Simulation summary

Crystal & Symmetry & Theory & Total (electronic + ionic) dielectric constant \\
\hline
monoclinic K$_2$Zn$_2$STe$_2$ & C2/m, #12 & r²SCAN & 11 \\
triclinic InBi$_2$AsTa$_4$O$_{16}$ & P1, #1 & PBEsol & 39 \\